We ran LAK on r²SCAN geometries on an O atom (bonded to 2 In, 1 Ga and 1 Zn; 2.84 Å from the defect) at an O vacancy (charge 0; the missing O was bonded to 2 Ga and 1 Zn; nearest metals Zn at 1.5 Å, Ga at 1.5 Å, Ga at 2.6 Å, In at 3.3 Å and In at 3.8 Å) in amorphous InGaZnO4 of low density (5.24 g/cm³) (remark: such values missed their lab check; a learned potential made the glass; includes a lasting rearrangement of the glass) and found that its ¹⁷O C_Q is -1.79 MHz.